DFT results

low-cristobalite SiO2(101) carrying 4.9 single (Q³) SiOH groups per 100 Å², reaction O-SiMe2Cl* + H2O → O-SiMe2(OH)* + HCl (co-reactant's ligand exchange; following O-H* + SiMe2Cl2 → O-SiMe2Cl* + HCl; the grafted Si is bonded to one O of the surface), cell area 1.63 nm²; transition-state theory on HSE06-D3(BJ)//r2SCAN+rVV10 (remark: r2SCAN+rVV10 missed its lab check on barriers; a higher saddle may lie on the way); log10 of the rate of crossing the barrier in s⁻¹ (from the gas at 1 Torr, per free site, 100 °C) -5.7; log10 of the rate of crossing the barrier in s⁻¹ (from the gas at 1 Torr, per free site, 200 °C) -4.3; log10 of the rate of crossing the barrier in s⁻¹ (from the gas at 1 Torr, per free site, 300 °C) -3.5; log10 of the rate of crossing the barrier in s⁻¹ (from the gas at 1 Torr, per free site, 400 °C) -2.9; log10 of the rate constant of crossing the barrier in s⁻¹ (from the adsorbed state, 100 °C) -4.1; log10 of the rate constant of crossing the barrier in s⁻¹ (from the adsorbed state, 200 °C) -1.0
bare zinc-blende ZnS(110), etch step SF4(g) → F (on 1 Zn) + SF3 (on 1 S and 1 Zn) (SF4 breaking its S-F bond), 1.22 nm² cell; transition-state theory on r2SCAN+rVV10 (remark: not checked against measurements); log10 of the rate of crossing the barrier in s⁻¹ (from the gas at 1 Torr, per free site, 25 °C) -8.5; log10 of the rate of crossing the barrier in s⁻¹ (from the gas at 1 Torr, per free site, 250 °C) -4.3; log10 of the rate of crossing the barrier in s⁻¹ (from the gas at 1 Torr, per free site, 600 °C) -1.9; log10 of the rate constant of crossing the barrier in s⁻¹ (from the adsorbed state, 25 °C) -8.2; log10 of the rate constant of crossing the barrier in s⁻¹ (from the adsorbed state, 250 °C) 0.6; log10 of the rate constant of crossing the barrier in s⁻¹ (from the adsorbed state, 600 °C) 5.3
diamond(100)-(2×1):H, one H per dimer carbon atom, etch step (*C)2(*CH)CH + HF(g) → (*C)2(*CH)CF + H2(g) (HF replacing H), cell area 1.01 nm²; transition-state theory on rev-vdW-DF2//r2SCAN+rVV10 (remark: r2SCAN+rVV10 missed its lab check on barriers); log10 of the rate of crossing the barrier in s⁻¹ (from the gas at 1 Torr, per free site, 25 °C) -52.8; log10 of the rate of crossing the barrier in s⁻¹ (from the gas at 1 Torr, per free site, 250 °C) -28.5; log10 of the rate of crossing the barrier in s⁻¹ (from the gas at 1 Torr, per free site, 600 °C) -15.3; log10 of the rate constant of crossing the barrier in s⁻¹ (from the adsorbed state, 25 °C) -46.3
H-covered AlN(0001)-2×2 with N adatoms, reaction GeH4(g) + H* → GeH3* + H2(g) (exchange with a surface group; the molecule's H atom bonds to the surface group's H atom, and the rest of the molecule stays on the surface) at a surface N adatom, 1.00 nm² cell; transition-state theory on RPBE//r2SCAN+rVV10 (remark: not checked against measurements); log10 of the rate of crossing the barrier in s⁻¹ (from the gas at 1 Torr, per free site, 1100 °C) -8.1; log10 of the rate of crossing the barrier in s⁻¹ (from the gas at 1 Torr, per free site, 1350 °C) -6.3; log10 of the rate of crossing the barrier in s⁻¹ (from the gas at 1 Torr, per free site, 1600 °C) -5.0
chlorinated (-111) facet of m-HfO2 carrying 9.2 Cl per square nanometre, ligand transfer Cl* + Zn(CH3)2 → CH3* + ZnCl(CH3), which hands CH3 to a top Hf atom (originally bonded to 4 O and 3 Cl), 1.31 nm² supercell; transition-state theory on ωB97M-V//r2SCAN+rVV10 (remark: r2SCAN+rVV10 missed its lab check on barriers; includes the strain of a crowded layer; the products lie above the transition state); log10 of the rate of crossing the barrier in s⁻¹ (from the gas at 1 Torr, per free site, 150 °C) -6.9; log10 of the rate of crossing the barrier in s⁻¹ (from the gas at 1 Torr, per free site, 250 °C) -5.4; log10 of the rate of crossing the barrier in s⁻¹ (from the gas at 1 Torr, per free site, 350 °C) -4.4; log10 of the rate constant of crossing the barrier in s⁻¹ (from the adsorbed state, 150 °C) -0.2; log10 of the rate constant of crossing the barrier in s⁻¹ (from the adsorbed state, 250 °C) 2.0; log10 of the rate constant of crossing the barrier in s⁻¹ (from the adsorbed state, 350 °C) 3.5
β-Si3N4(0001) with NH2 at 6.0 × 10¹⁴ cm⁻² and NH at 6.0 × 10¹⁴ cm⁻², reaction N-H* + SiHMe3 → N-SiMe3* + H2 (first ligand exchange), cell area 1.50 nm²; transition-state theory on rev-vdW-DF2//r2SCAN+rVV10 (remark: r2SCAN+rVV10 missed its lab check on barriers); log10 of the rate of crossing the barrier in s⁻¹ (from the gas at 1 Torr, per free site, 100 °C) -18.6; log10 of the rate of crossing the barrier in s⁻¹ (from the gas at 1 Torr, per free site, 200 °C) -14.6; log10 of the rate of crossing the barrier in s⁻¹ (from the gas at 1 Torr, per free site, 300 °C) -12.0; log10 of the rate of crossing the barrier in s⁻¹ (from the gas at 1 Torr, per free site, 400 °C) -10.2; log10 of the rate constant of crossing the barrier in s⁻¹ (from the adsorbed state, 100 °C) -10.8; log10 of the rate constant of crossing the barrier in s⁻¹ (from the adsorbed state, 200 °C) -6.1
Ge(100)-(2×1), OH + H on every dimer, non-alternating (all OH on the same side of the dimer row), reaction O-H* + InMe3 → O-InMe2* + CH4 (first ligand exchange), 1.28 nm² supercell; transition-state theory on HSE06-D3(BJ)//r2SCAN+rVV10 (remark: r2SCAN+rVV10 missed its lab check on barriers); log10 of the rate of crossing the barrier in s⁻¹ (from the gas at 1 Torr, per free site, 100 °C) 2.9; log10 of the rate of crossing the barrier in s⁻¹ (from the gas at 1 Torr, per free site, 200 °C) 2.2; log10 of the rate of crossing the barrier in s⁻¹ (from the gas at 1 Torr, per free site, 300 °C) 1.7; log10 of the rate of crossing the barrier in s⁻¹ (from the gas at 1 Torr, per free site, 400 °C) 1.4; log10 of the rate constant of crossing the barrier in s⁻¹ (from the adsorbed state, 100 °C) 2.9; log10 of the rate constant of crossing the barrier in s⁻¹ (from the adsorbed state, 200 °C) 5.1
bare GaP(110) surface, etch step SOCl2(g) → Cl (on 1 Ga) + SOCl (on 1 P) (SOCl2 breaking its S-Cl bond), 1.25 nm² supercell; transition-state theory on RPBE//r2SCAN+rVV10 (remark: not checked against measurements); log10 of the rate of crossing the barrier in s⁻¹ (from the gas at 1 Torr, per free site, 600 °C) -0.5
Ge(001)-(2×1):H, reaction GeH3SiH3(g) + H* → GeH3* + SiH4(g) (exchange with a surface group; the two bonds swap partners) at a surface Sn atom next to Ge, 2.56 nm² supercell; transition-state theory on ωB97M-V//r2SCAN+rVV10 (remark: not checked against measurements); log10 of the rate of crossing the barrier in s⁻¹ (from the gas at 1 Torr, per free site, 300 °C) -12.9; log10 of the rate of crossing the barrier in s⁻¹ (from the gas at 1 Torr, per free site, 400 °C) -10.7; log10 of the rate of crossing the barrier in s⁻¹ (from the gas at 1 Torr, per free site, 500 °C) -9.0; log10 of the rate constant of crossing the barrier in s⁻¹ (from the adsorbed state, 300 °C) -5.5; log10 of the rate constant of crossing the barrier in s⁻¹ (from the adsorbed state, 400 °C) -2.8; log10 of the rate constant of crossing the barrier in s⁻¹ (from the adsorbed state, 500 °C) -0.7
Si(100)-(2×1):I with one I per dimer atom, etch step (*Si)2(*SiI)SiI + HF(g) → (*Si)2SiIF + *SiHI (HF breaking the Si-Si dimer bond), cell area 1.18 nm²; transition-state theory on RPBE//r2SCAN+rVV10 (remark: r2SCAN+rVV10 missed its lab check on barriers; a higher saddle may lie on the way; a lower path may exist; includes the strain of a crowded layer); log10 of the rate of crossing the barrier in s⁻¹ (from the gas at 1 Torr, per free site, 25 °C) -40.2; log10 of the rate of crossing the barrier in s⁻¹ (from the gas at 1 Torr, per free site, 250 °C) -21.6; log10 of the rate of crossing the barrier in s⁻¹ (from the gas at 1 Torr, per free site, 600 °C) -11.7
clean GaAs (110) facet, reaction Sb(CH3)3(g) → Sb(CH3)2* + CH3* (dissociative adsorption; Sb(CH3)2 goes to the As atom and CH3 to the Ga atom) at two bonded surface atoms (bare Ga and bare As), 1.35 nm² supercell; transition-state theory on r2SCAN+rVV10 (remark: this method missed its lab check on barriers; a higher saddle may lie on the way); log10 of the rate of crossing the barrier in s⁻¹ (from the gas at 1 Torr, per free site, 400 °C) -5.3; log10 of the rate of crossing the barrier in s⁻¹ (from the gas at 1 Torr, per free site, 550 °C) -4.2; log10 of the rate of crossing the barrier in s⁻¹ (from the gas at 1 Torr, per free site, 700 °C) -3.4; log10 of the rate constant of crossing the barrier in s⁻¹ (from the adsorbed state, 400 °C) -0.8; log10 of the rate constant of crossing the barrier in s⁻¹ (from the adsorbed state, 550 °C) 1.7; log10 of the rate constant of crossing the barrier in s⁻¹ (from the adsorbed state, 700 °C) 3.4
bare rutile SnO2(110) slab, etch step CF4(g) → CF3 (on 1 O) + F (on 1 Sn) (CF4 breaking its C-F bond), cell area 1.29 nm²; transition-state theory on r2SCAN+rVV10 (remark: not checked against measurements; sensitive to the slab's thickness); log10 of the rate of crossing the barrier in s⁻¹ (from the gas at 1 Torr, per free site, 25 °C) -21.6; log10 of the rate of crossing the barrier in s⁻¹ (from the gas at 1 Torr, per free site, 250 °C) -11.3; log10 of the rate of crossing the barrier in s⁻¹ (from the gas at 1 Torr, per free site, 600 °C) -5.7; log10 of the rate constant of crossing the barrier in s⁻¹ (from the adsorbed state, 25 °C) -18.7; log10 of the rate constant of crossing the barrier in s⁻¹ (from the adsorbed state, 250 °C) -5.5; log10 of the rate constant of crossing the barrier in s⁻¹ (from the adsorbed state, 600 °C) 1.6
GaN(000-1) surface with hydrogen adatoms, reaction InCH3(g) + H* → InH(CH3)* (insertion in a surface bond) at a surface N atom, three-quarters of the surface atoms H-terminated, A = 1.05 nm² per cell; transition-state theory on rev-vdW-DF2//r2SCAN+rVV10 (remark: not checked against measurements); log10 of the rate of crossing the barrier in s⁻¹ (from the gas at 1 Torr, per free site, 700 °C) 0.2; log10 of the rate of crossing the barrier in s⁻¹ (from the gas at 1 Torr, per free site, 900 °C) 0.7; log10 of the rate of crossing the barrier in s⁻¹ (from the gas at 1 Torr, per free site, 1100 °C) 1.0; log10 of the rate constant of crossing the barrier in s⁻¹ (from the adsorbed state, 700 °C) 6.0; log10 of the rate constant of crossing the barrier in s⁻¹ (from the adsorbed state, 900 °C) 7.3; log10 of the rate constant of crossing the barrier in s⁻¹ (from the adsorbed state, 1100 °C) 8.2
hydroxylated h-La2O3(0001) with 10.0 OH/nm², reaction O-AlMe(OiPr)* + H2O → O-Al(OH)(OiPr)* + CH4 (co-reactant's ligand exchange; following O-H* + AlMe2(OiPr) → O-AlMe(OiPr)* + CH4; the grafted Al is bonded to one O and one OH of the surface), 1.20 nm² supercell; transition-state theory on r2SCAN+rVV10 (remark: this method missed its lab check on barriers); log10 of the rate of crossing the barrier in s⁻¹ (from the gas at 1 Torr, per free site, 100 °C) -2.3; log10 of the rate of crossing the barrier in s⁻¹ (from the gas at 1 Torr, per free site, 200 °C) -1.5; log10 of the rate of crossing the barrier in s⁻¹ (from the gas at 1 Torr, per free site, 300 °C) -1.0; log10 of the rate of crossing the barrier in s⁻¹ (from the gas at 1 Torr, per free site, 400 °C) -0.6; log10 of the rate constant of crossing the barrier in s⁻¹ (from the adsorbed state, 100 °C) -1.4; log10 of the rate constant of crossing the barrier in s⁻¹ (from the adsorbed state, 200 °C) 1.5
bare GaSb(110) surface, etch step *Ga + *SbH2 + HF(g) → *Ga-F + SbH3(g) (HF turning SbH2 into SbH3; once the site has reacted with 2 HF), 1.58 nm² supercell; transition-state theory on HSE06-D3(BJ)//r2SCAN+rVV10 (remark: not checked against measurements; a higher saddle may lie on the way; the products lie above the transition state; the reference surface relaxed to a lower form); log10 of the rate of crossing the barrier in s⁻¹ (from the gas at 1 Torr, per free site, 25 °C) -6.1; log10 of the rate of crossing the barrier in s⁻¹ (from the gas at 1 Torr, per free site, 250 °C) -2.6; log10 of the rate of crossing the barrier in s⁻¹ (from the gas at 1 Torr, per free site, 600 °C) -0.5; log10 of the rate constant of crossing the barrier in s⁻¹ (from the adsorbed state, 25 °C) -3.5; log10 of the rate constant of crossing the barrier in s⁻¹ (from the adsorbed state, 250 °C) 3.1; log10 of the rate constant of crossing the barrier in s⁻¹ (from the adsorbed state, 600 °C) 6.6
bare NiO(100), etch step CH3F(g) → CH3 (on 1 Ni) + F (on 1 Ni) (CH3F breaking its C-F bond), 1.38 nm² cell; transition-state theory on rev-vdW-DF2//r2SCAN+rVV10 (remark: not checked against measurements; no Hubbard U); log10 of the rate of crossing the barrier in s⁻¹ (from the gas at 1 Torr, per free site, 25 °C) -17.1; log10 of the rate of crossing the barrier in s⁻¹ (from the gas at 1 Torr, per free site, 250 °C) -8.2; log10 of the rate of crossing the barrier in s⁻¹ (from the gas at 1 Torr, per free site, 600 °C) -3.1; log10 of the rate constant of crossing the barrier in s⁻¹ (from the adsorbed state, 25 °C) -11.4; log10 of the rate constant of crossing the barrier in s⁻¹ (from the adsorbed state, 250 °C) -0.6; log10 of the rate constant of crossing the barrier in s⁻¹ (from the adsorbed state, 600 °C) 5.3
non-crystalline Si2N2O with functional groups at areal densities of 1.7 nm⁻² (NH2), 3.4 nm⁻² (OH) and 3.4 nm⁻² (NH), etch step (*NH)(*O)Si(OH)2 + H2O(g) → (*NH)Si(OH)3 + *OH (H2O breaking the Si-O back bond; once the site has reacted with 1 H2O), at the Si atom initially coordinated to three O at 1.62, 1.63 and 1.66 Å and one N at 1.71 Å, breaking the 1.66 Å bond, 1.18 nm² supercell; transition-state theory on rev-vdW-DF2//r2SCAN+rVV10 (remark: r2SCAN+rVV10 missed its lab check on barriers; its edge-sharing tetrahedra may be unusually reactive; one patch of a glass that a learned potential made; one site of one small amorphous model; the surface is metastable, as it has a lower form; this method's largest rise lies between other states); log10 of the rate of crossing the barrier in s⁻¹ (from the gas at 1 Torr, per free site, 250 °C) -10.0; log10 of the rate of crossing the barrier in s⁻¹ (from the gas at 1 Torr, per free site, 600 °C) -5.1; log10 of the rate constant of crossing the barrier in s⁻¹ (from the adsorbed state, 25 °C) -19.8; log10 of the rate constant of crossing the barrier in s⁻¹ (from the adsorbed state, 250 °C) -6.0; log10 of the rate constant of crossing the barrier in s⁻¹ (from the adsorbed state, 600 °C) 1.3
monolayer hexagonal BN, reaction H2O → OH* + H* (dissociative adsorption), cell area 1.35 nm²; transition-state theory on rev-vdW-DF2//r2SCAN+rVV10 (remark: r2SCAN+rVV10 missed its lab check on barriers); log10 of the rate of crossing the barrier in s⁻¹ (from the gas at 1 Torr, per free site, 100 °C) -15.6; log10 of the rate of crossing the barrier in s⁻¹ (from the gas at 1 Torr, per free site, 200 °C) -11.9; log10 of the rate of crossing the barrier in s⁻¹ (from the gas at 1 Torr, per free site, 300 °C) -9.5; log10 of the rate of crossing the barrier in s⁻¹ (from the gas at 1 Torr, per free site, 400 °C) -7.8; log10 of the rate constant of crossing the barrier in s⁻¹ (from the adsorbed state, 100 °C) -8.7
bare InP(110), etch step CF4(g) → CF3 (on 1 P) + F (on 1 In) (CF4 breaking its C-F bond), 1.47 nm² cell; transition-state theory on rev-vdW-DF2//r2SCAN+rVV10 (remark: not checked against measurements); log10 of the rate of crossing the barrier in s⁻¹ (from the gas at 1 Torr, per free site, 25 °C) -30.9; log10 of the rate of crossing the barrier in s⁻¹ (from the gas at 1 Torr, per free site, 250 °C) -16.4; log10 of the rate of crossing the barrier in s⁻¹ (from the gas at 1 Torr, per free site, 600 °C) -8.4; log10 of the rate constant of crossing the barrier in s⁻¹ (from the adsorbed state, 25 °C) -23.2; log10 of the rate constant of crossing the barrier in s⁻¹ (from the adsorbed state, 250 °C) -7.9
bare 4H polytype SiC(11-20), etch step CF3I(g) → CF2 (near the surface, with no covalent bond to it) + F (on 1 Si) + I (on 1 C and 1 Si) (CF3I breaking its C-I bond), 1.07 nm² supercell; transition-state theory on RPBE//r2SCAN+rVV10 (remark: not checked against measurements); log10 of the rate of crossing the barrier in s⁻¹ (from the gas at 1 Torr, per free site, 600 °C) -0.7; log10 of the rate constant of crossing the barrier in s⁻¹ (from the adsorbed state, 25 °C) 3.4; log10 of the rate constant of crossing the barrier in s⁻¹ (from the adsorbed state, 250 °C) 7.2; log10 of the rate constant of crossing the barrier in s⁻¹ (from the adsorbed state, 600 °C) 9.2
fluorinated monoclinic ZrO2(-111), with 18.0 F per nm², ligand transfer F* + In(CH3)3 → CH3* + InF(CH3)2, which hands CH3 to a top Zr atom (originally bonded to 5 F and 3 O), 1.33 nm² cell; transition-state theory on rev-vdW-DF2//r2SCAN+rVV10 (remark: r2SCAN+rVV10 missed its lab check on barriers; a lower path may exist; the products lie above the transition state; the starting site has a lower form; the surface is metastable, as it has a lower form); log10 of the rate of crossing the barrier in s⁻¹ (from the gas at 1 Torr, per free site, 150 °C) -1.8; log10 of the rate of crossing the barrier in s⁻¹ (from the gas at 1 Torr, per free site, 250 °C) -1.6; log10 of the rate of crossing the barrier in s⁻¹ (from the gas at 1 Torr, per free site, 350 °C) -1.5; log10 of the rate constant of crossing the barrier in s⁻¹ (from the adsorbed state, 150 °C) 5.7; log10 of the rate constant of crossing the barrier in s⁻¹ (from the adsorbed state, 250 °C) 6.7; log10 of the rate constant of crossing the barrier in s⁻¹ (from the adsorbed state, 350 °C) 7.4
(0001) LaF3 surface, ligand transfer F* + CCl4 → Cl* + CFCl3, which hands Cl to a top La atom (originally bonded to 9 F), 1.33 nm² supercell; transition-state theory on RPBE//r2SCAN+rVV10 (remark: r2SCAN+rVV10 missed its lab check on barriers; a lower path may exist; other bonds change too); log10 of the rate of crossing the barrier in s⁻¹ (from the gas at 1 Torr, per free site, 150 °C) -21.7; log10 of the rate of crossing the barrier in s⁻¹ (from the gas at 1 Torr, per free site, 250 °C) -17.1; log10 of the rate of crossing the barrier in s⁻¹ (from the gas at 1 Torr, per free site, 350 °C) -13.9
clean r-TiO2(110), reaction H2 → H* + H* (dissociative adsorption), 1.15 nm² supercell; transition-state theory on rev-vdW-DF2//r2SCAN+rVV10 (remark: r2SCAN+rVV10 missed its lab check on barriers; sensitive to the slab's thickness); log10 of the rate of crossing the barrier in s⁻¹ (from the gas at 1 Torr, per free site, 100 °C) -6.0; log10 of the rate of crossing the barrier in s⁻¹ (from the gas at 1 Torr, per free site, 200 °C) -4.0; log10 of the rate of crossing the barrier in s⁻¹ (from the gas at 1 Torr, per free site, 300 °C) -2.7; log10 of the rate of crossing the barrier in s⁻¹ (from the gas at 1 Torr, per free site, 400 °C) -1.8
hydroxylated α-Al2O3(0001) surface with 5.1 nm⁻² terminal and 5.1 nm⁻² bridging OH, reaction O-H* + Si2Cl6 → O-Si(SiCl3)Cl2* + HCl (first ligand exchange; SiCl3 = trichlorosilyl), cell area 1.37 nm²; transition-state theory on r2SCAN+rVV10 (remark: this method missed its lab check on barriers; a higher saddle may lie on the way); log10 of the rate of crossing the barrier in s⁻¹ (from the gas at 1 Torr, per free site, 100 °C) 3.9; log10 of the rate of crossing the barrier in s⁻¹ (from the gas at 1 Torr, per free site, 200 °C) 2.9; log10 of the rate of crossing the barrier in s⁻¹ (from the gas at 1 Torr, per free site, 300 °C) 2.2; log10 of the rate of crossing the barrier in s⁻¹ (from the gas at 1 Torr, per free site, 400 °C) 1.8; log10 of the rate constant of crossing the barrier in s⁻¹ (from the adsorbed state, 100 °C) 9.6; log10 of the rate constant of crossing the barrier in s⁻¹ (from the adsorbed state, 200 °C) 10.0
InAs(111)B-2×2 free of foreign adsorbates, reaction PH3(g) → PH2* + H* (dissociative adsorption) at two atoms of one trimer (bare As and bare As), 1.92 nm² supercell; transition-state theory on RPBE//r2SCAN+rVV10 (remark: r2SCAN+rVV10 missed its lab check on barriers); log10 of the rate of crossing the barrier in s⁻¹ (from the gas at 1 Torr, per free site, 400 °C) -12.1; log10 of the rate of crossing the barrier in s⁻¹ (from the gas at 1 Torr, per free site, 550 °C) -9.1; log10 of the rate of crossing the barrier in s⁻¹ (from the gas at 1 Torr, per free site, 700 °C) -7.1